{"compound": "(011)-oriented Sr₂Br₃F₁₃ surface", "space_group": "P-1, triclinic", "method": "DFT-r2SCAN", "remark": "perhaps lowered by a distortion", "surface energy [J m-2]": 0.19}
{"compound": "SnAuHgKTe₄", "space_group": "C2, monoclinic", "method": "DD-RSH-CAM with spin-orbit coupling", "calculated electronic band gap [eV]": 1.62}
{"compound": "GaAl3N4", "space_group": "R3m", "method": "DFT-r2SCAN", "theoretical density [g cm⁻³]": 4.02, "E_hull (compound itself excluded from the hull) [meV per atom]": 24, "cohesive energy (E_coh) [eV per atom]": 5.46}
{"compound": "KMoSbO5", "space_group": "P21/c", "method": "r2SCAN+rVV10", "theoretical density [g cm⁻³]": 4.10, "E_hull (compound itself excluded from the hull) [meV per atom]": 10, "cohesive energy (E_coh) [eV per atom]": 5.01}
{"compound": "Pd₃GeO₈", "space_group": "R-3m, rhombohedral", "method": "DFT-HSE06", "calculated electronic band gap [eV]": 3.00}
{"compound": "AuCs₂PO₄", "space_group": "C2/m, monoclinic", "system": "gap: HSE06, wavelength: 589, thickness: 500", "method": "an independent-particle absorption spectrum (r2SCAN, shifted to HSE06's gap)", "calculated absorption onset relative to the band gap [eV]": 0.02, "RI at 589 nm": 1.83, "refractive-index anisotropy at 589 nm": 0.306}
{"compound": "Cd2NiO4", "space_group": "C2/m", "system": "(100) surface, no spin", "method": "r2SCAN+U", "VBM depth below vacuum [eV]": 5.27}
{"compound": "NiFeO3", "space_group": "R-3", "method": "DFT-r2SCAN", "G-modulus [GPa]": 71, "modulus of elasticity in tension [GPa]": 192}